Computed values

RbMnSbTe3 (P21/m) by r2SCAN+rVV10 => rubidium 4p occupation number per atom 6.0, rubidium 4p band centre (filled states only, valence band top at zero) -11.33 eV, manganese 3d occupation number per atom 5.4, manganese 3d band centre (filled states only, valence band top at zero) -3.06 eV, antimony 5s occupation number per atom 1.9, antimony 5s band centre (filled states only, valence band top at zero) -8.37 eV
AlMn8Zr2Hf (P3m1) by r²SCAN => hafnium 5d occupation number per atom 3.2, occupied Hf 5d band center relative to the Fermi level -2.06 eV, zirconium 4d occupation number per atom 3.3, occupied Zr 4d band center relative to the Fermi level -1.77 eV, manganese 3d occupation number per atom 5.7, occupied Mn 3d band center relative to the Fermi level -2.74 eV